Simulation summary

At the LDA level, Zn2MoO4(TeO3) [P21] shows a lattice parameter along the a axis of 5.092 Å, a lattice constant b of 8.211 Å, a cell parameter along the c axis of 7.056 Å and an angle between the a and c axes of 98.79 deg. At the r²SCAN level, L12 Mn3Ir [Pm-3m, cubic] shows a lattice parameter along the a axis of 3.821 Å. When Mn3Ir (Pm-3m) is measured, a = 3.794 Å (γ', ordered Cu3Au type). At the G0W0@r2SCAN, plus r2SCAN's shift by spin-orbit coupling level, tetragonal thallium indium ditelluride [I4/mcm, tetragonal] (on the r2SCAN+rVV10 structure) shows a computed band gap of 1.10 eV. In the lab, it shows a band gap of 0.86 eV (indirect). According to HSE06, B20 RuGe [P213, cubic] has a formation energy from the elements of -0.46 eV per atom.